Simulation summary

crystal; system; theory; remark; energy barrier from the adsorbed reactants to the transition state [eV]; energy of the transition state with respect to the infinitely separated reactants [eV]; reverse activation barrier [eV]; overall energy barrier (largest rise from any state to a later one) [eV]
α-cristobalite SiO2(101) with 4.9 F per nm²; etch step (*O)3SiF + CHF3(g) → (*O)2SiF2 + *OCHF2 (CHF3 breaking the Si-O back bond), 1.63 nm² cell; r²SCAN+rVV10; this method missed its lab check on barriers; 2.80; 2.53; 2.18; 2.80
Si(110), with one F on each top Si atom; etch step (*Si)(*SiF)2SiF + HF(g) → (*Si)(*SiF)SiF2 + *SiHF (HF breaking the Si-Si chain bond), 1.25 nm² cell; rev-vdW-DF2//r²SCAN+rVV10; r2SCAN+rVV10 missed its lab check on barriers; 1.83; 1.62; 1.80; 1.83